Simulation summary

According to DFT-PBEsol, the (010) surface of CoNiGe2 (Pmn21) (5.3 Å film) has a specific surface energy of 2.3 J m⁻². At the DFT-PBE level, the (100) face of MgCu2O3 (magnesium copper oxide) (Pmmn) (thickness t = 8.1 Å) shows a specific surface energy of 0.7 J m⁻². According to PET-OMAD-S (machine-learned potential), the (001) face of FeSb2 (iron antimonide) (Pnnm) (thickness t = 4.7 Å) has a specific surface energy of 1.1 J m⁻². At the DFT-PBEsol level, the (001) face of tetragonal GeO2 (thickness t = 5.8 Å) shows a specific surface energy of 1.5 J m⁻². According to DFT-PBE, the (111) surface of AuIn2 (Fm-3m) (11.3 Å film) (remark: doubtful: it includes the strain energy of another functional's geometry) has a specific surface energy of 0.5 J m⁻². According to DFT (LDA), the (10-10) face of wurtzite BP (thickness t = 11.1 Å) (remark: doubtful: it includes the strain energy of another functional's geometry) has a specific surface energy of 1.7 J m⁻². At the EAM (force field) level, the (11-20) face of intermetallic AuAg (R-3m) (thickness t = 5.7 Å) shows a specific surface energy of 1.1 J m⁻². At the DFT-PBE level, the (110) face of orthorhombic tridymite (SiO2) (C2221) (thickness t = 4.4 Å) shows a specific surface energy of 0.5 J m⁻². Experimentally, SiO2 (phase not stated) has a mean surface energy of 0.3 J/m². At the DFT-PBE level, the (110) face of zinc-blende HgSe (F-43m) (thickness t = 11.1 Å) shows a specific surface energy of 0.1 J m⁻². According to PET-OMat-S (machine-learned potential), the (110) surface of ZrCoBi (F-43m) (8.8 Å film) has a specific surface energy of 1.4 J m⁻². At the DFT-PBE level, the (010) face of CSi4 (C2/m) (thickness t = 5.2 Å) (remark: doubtful: it includes the strain energy of another functional's geometry) shows a specific surface energy of 1.2 J m⁻². According to vdW-DF2, the (101) face of Ni2B (nickel boride) (I4/mcm) (thickness t = 4.8 Å) (remark: doubtful: it includes the strain energy of another functional's geometry) has a specific surface energy of 1.6 J m⁻².